Simulation summary

clean Ru(0001) compared with amorphous SiO2 with an OH density of 4.1 nm⁻², initial uptake of RuO4 after the inhibitor 1,3-dimethylimidazol-2-ylidene (100 Pa; a layer with a one-molecule gap in each cell wherever it stays, which leaves SiO2 with none), precursor supplied at 10 Pa; transition-state theory on optB88-vdW//r2SCAN+rVV10 (no better than guessing on published processes) (remark: r2SCAN+rVV10 missed its lab check on sticking probabilities; first steps on ideal surfaces, not a film's selectivity; one patch of a glass that a learned potential made; the limits are for a further step that takes 1 s or no time; the slab has a lower form; this approach missed its lab check on selectivity; uptake on Ru(0001) may be too high; uptake on SiO2 may be too high); lower limit of log10 r_uptake(Ru(0001)) − log10 r_uptake(SiO2) at 150 °C: 10.1; lower limit of log10 r_uptake(Ru(0001)) − log10 r_uptake(SiO2) at 250 °C: 9.0; lower limit of log10 r_uptake(Ru(0001)) − log10 r_uptake(SiO2) at 350 °C: 8.2; orders of magnitude by which uptake on Ru(0001) is faster than on SiO2 at 150 °C, upper limit: 22.2; orders of magnitude by which uptake on Ru(0001) is faster than on SiO2 at 250 °C, upper limit: 21.1; orders of magnitude by which uptake on Ru(0001) is faster than on SiO2 at 350 °C, upper limit: 20.3